Crystal, Space group, Theory, Energy relative to the P6222 phase [meV atom⁻¹]
α-cristobalite silicon(IV) oxide, "P41212, #92", rigid-ion Morse (force field), 46.20
zirconium digermanide, "P4/nmm, #129", PET-OMAD-S (machine-learned potential), 126.5
Mg2Ni, "Fm-3m, #225", EAM (force field), 285.2